vacancy-ordered double perovskite cesium hexabromoplatinate
functional: r²SCAN+rVV10
elastic shear modulus: 8.9 GPa
E: 22.5 GPa
ν: 0.26
ρ: 5.26 g/cm^3
bulk modulus: 15.6 GPa
universal elastic anisotropy index: 0.50

HfNb2Fe [Cmcm]
functional: DFT-r2SCAN
elastic shear modulus: 47.4 GPa
E: 129 GPa
ν: 0.36
ρ: 10.1 g/cm^3
bulk modulus: 153 GPa
universal elastic anisotropy index: 1.8

Ni3 Ru1 Ti4 [P4/mmm]
functional: DFT-r2SCAN
elastic shear modulus: 50.8 GPa
E: 139 GPa
ν: 0.37
ρ: 7.11 g/cm^3
bulk modulus: 182 GPa
universal elastic anisotropy index: 0.98

Ag1 Pt5 Sc4 [P4/mmm]
functional: DFT-r2SCAN
elastic shear modulus: 54.5 GPa
E: 146 GPa
ν: 0.34
ρ: 12.1 g/cm^3
bulk modulus: 155 GPa
universal elastic anisotropy index: 0.91

Au1 K2 O2 Rb1 [Pnnm]
functional: DFT-r2SCAN
elastic shear modulus: 12.8 GPa
E: 32.9 GPa
ν: 0.29
ρ: 4.68 g/cm^3
bulk modulus: 25.2 GPa
universal elastic anisotropy index: 2.2

Ga3 Pd4 Sb1 Sr2 [P-4m2]
functional: DFT-r2SCAN
elastic shear modulus: 24.1 GPa
E: 66.2 GPa
ν: 0.37
ρ: 7.45 g/cm^3
bulk modulus: 85.6 GPa
universal elastic anisotropy index: 0.68

C10H12CuN8S2 [P21/c]
functional: r²SCAN+rVV10
elastic shear modulus: 6.9 GPa
E: 18.2 GPa
ν: 0.32
ρ: 1.77 g/cm^3
bulk modulus: 14.6 GPa
universal elastic anisotropy index: 1.4

Fe2 P2 Y1 [I4/mmm]
functional: DFT-r2SCAN
elastic shear modulus: 113 GPa
E: 251 GPa
ν: 0.11
ρ: 6.27 g/cm^3
bulk modulus: 105 GPa
universal elastic anisotropy index: 0.37

Cr1 In1 S2 [Cm]
functional: DFT-r2SCAN
elastic shear modulus: 19.1 GPa
E: 46.5 GPa
ν: 0.22
ρ: 4.43 g/cm^3
bulk modulus: 21.4 GPa
universal elastic anisotropy index: 3.1

ScZrIn2 [P4/mmm]
functional: DFT-r2SCAN
elastic shear modulus: 49.6 GPa
E: 125 GPa
ν: 0.26
ρ: 6.88 g/cm^3
bulk modulus: 85.0 GPa
universal elastic anisotropy index: 0.50

B4 Mn1 Nd1 [Pbam]
functional: DFT-r2SCAN
elastic shear modulus: 168 GPa
E: 379 GPa
ν: 0.13
ρ: 6.40 g/cm^3
bulk modulus: 167 GPa
universal elastic anisotropy index: 0.17

Hf1 N6 Ti4 [Cmcm]
functional: DFT-r2SCAN
elastic shear modulus: 169 GPa
E: 419 GPa
ν: 0.24
ρ: 6.83 g/cm^3
bulk modulus: 264 GPa
universal elastic anisotropy index: 0.20

Sc3AlC4 [Immm]
functional: DFT-r2SCAN
elastic shear modulus: 136 GPa
E: 323 GPa
ν: 0.19
ρ: 3.77 g/cm^3
bulk modulus: 171 GPa
universal elastic anisotropy index: 0.20

Ir1 Nb1 Rh1 Zn1 [I-4m2]
functional: DFT-r2SCAN
elastic shear modulus: 92.3 GPa
E: 246 GPa
ν: 0.33
ρ: 12.8 g/cm^3
bulk modulus: 243 GPa
universal elastic anisotropy index: 1.0

Ni4 P3 Y1 [P4/mmm]
functional: DFT-r2SCAN
elastic shear modulus: 80.3 GPa
E: 208 GPa
ν: 0.29
ρ: 6.61 g/cm^3
bulk modulus: 167 GPa
universal elastic anisotropy index: 0.18

Al2 Co1 Ir2 Ni1 Ti2 [P-4m2]
functional: DFT-r2SCAN
elastic shear modulus: 85.8 GPa
E: 226 GPa
ν: 0.32
ρ: 10 g/cm^3
bulk modulus: 210 GPa
universal elastic anisotropy index: 1.3

ammonium aluminum carbonate hydroxide [Pnma]
functional: r²SCAN+rVV10
elastic shear modulus: 17.5 GPa
E: 47.0 GPa
ν: 0.35
ρ: 2.11 g/cm^3
bulk modulus: 43.6 GPa
universal elastic anisotropy index: 5.0

Cu3 Mn1 Pd4 [P4/mmm]
functional: DFT-r2SCAN
elastic shear modulus: 50.8 GPa
E: 138 GPa
ν: 0.36
ρ: 10.2 g/cm^3
bulk modulus: 163 GPa
universal elastic anisotropy index: 4.6

F6 In1 Mo1 [Fm-3m]
functional: r²SCAN+U
elastic shear modulus: 36.6 GPa
E: 97.8 GPa
ν: 0.34
ρ: 3.84 g/cm^3
bulk modulus: 99.9 GPa
universal elastic anisotropy index: 9.4

C10H8CdN2O2S2 [P21/c]
functional: r²SCAN+rVV10
elastic shear modulus: 9.1 GPa
E: 23.7 GPa
ν: 0.30
ρ: 2.30 g/cm^3
bulk modulus: 19.6 GPa
universal elastic anisotropy index: 0.43

Be3 Te4 Zn1 [P-43m]
functional: DFT-r2SCAN
elastic shear modulus: 36.6 GPa
E: 90.3 GPa
ν: 0.23
ρ: 5.19 g/cm^3
bulk modulus: 56.6 GPa
universal elastic anisotropy index: 0.36

Mn1 Pd1 Rh6 [P4/mmm]
functional: DFT-r2SCAN
elastic shear modulus: 116 GPa
E: 299 GPa
ν: 0.29
ρ: 11.7 g/cm^3
bulk modulus: 234 GPa
universal elastic anisotropy index: 0.51

Y2TeS [R3m]
functional: r²SCAN+rVV10
elastic shear modulus: 50.6 GPa
E: 126 GPa
ν: 0.24
ρ: 5.67 g/cm^3
bulk modulus: 81.8 GPa
universal elastic anisotropy index: 0.38

Ag7 Ca3 Zn4 [C2/m]
functional: DFT-r2SCAN
elastic shear modulus: 22.0 GPa
E: 59.4 GPa
ν: 0.35
ρ: 6.74 g/cm^3
bulk modulus: 66.7 GPa
universal elastic anisotropy index: 0.36

Ag1 Ca1 In6 [P4/mmm]
functional: DFT-r2SCAN
elastic shear modulus: 6.2 GPa
E: 17.6 GPa
ν: 0.43
ρ: 6.54 g/cm^3
bulk modulus: 38.4 GPa
universal elastic anisotropy index: 9.0

Cd2 Na2 O6 Te1 [C2/m]
functional: DFT-r2SCAN
elastic shear modulus: 32.9 GPa
E: 85.0 GPa
ν: 0.29
ρ: 5.46 g/cm^3
bulk modulus: 56.5 GPa
universal elastic anisotropy index: 3.3

calcium zincate (CaZn2(OH)6·2H2O)
functional: DFT-r2SCAN
elastic shear modulus: 17.0 GPa
E: 44.1 GPa
ν: 0.30
ρ: 2.65 g/cm^3
bulk modulus: 33.7 GPa
universal elastic anisotropy index: 0.81

Mo2 O7 Zn1 [P21]
functional: DFT-r2SCAN
elastic shear modulus: 9.3 GPa
E: 19.4 GPa
ν: 0.04
ρ: 4.09 g/cm^3
bulk modulus: 5.5 GPa
universal elastic anisotropy index: 2.2

ZrZnInAl [Pmmm]
functional: DFT-r2SCAN
elastic shear modulus: 70.0 GPa
E: 171 GPa
ν: 0.22
ρ: 6.76 g/cm^3
bulk modulus: 103 GPa
universal elastic anisotropy index: 0.01

Sb1 Sc1 Te3 [Pnma]
functional: r²SCAN+rVV10
elastic shear modulus: 14.6 GPa
E: 37.2 GPa
ν: 0.27
ρ: 5.62 g/cm^3
bulk modulus: 26.6 GPa
universal elastic anisotropy index: 0.98

Ag2 Bi1 Se4 Y1 [P2/m]
functional: DFT-r2SCAN
elastic shear modulus: 19.0 GPa
E: 51.7 GPa
ν: 0.36
ρ: 7.02 g/cm^3
bulk modulus: 60.2 GPa
universal elastic anisotropy index: 0.79

Al1 Ni5 Sb1 [P4/mmm]
functional: DFT-r2SCAN
elastic shear modulus: 68.1 GPa
E: 180 GPa
ν: 0.32
ρ: 8.15 g/cm^3
bulk modulus: 167 GPa
universal elastic anisotropy index: 1.5